DFT (PBEsol) gives the band of the Si-O stretch of OH bonded to Ru and Si (one mode per cell) at the reacting site after the step O-Ru(C5H5)* + HCOOH → O-Ru(O2CH)* + CpH (earlier: RuCp2 binds at O-H and loses Cp as CpH) on Q³ α-cristobalite SiO₂(101) surface (4.9 SiOH nm⁻²) (1.6 nm² cell) (remark: such values missed their lab check in r2SCAN+rVV10; the product may have lower forms; less sure, as it couples to atoms that were held) a harmonic frequency of 794 cm-1.